Calculated properties

MgCd3S3Se (space group P3m1), at 2 GPa / DFT-HSE06 / dilatation ΔV/V -3.262 %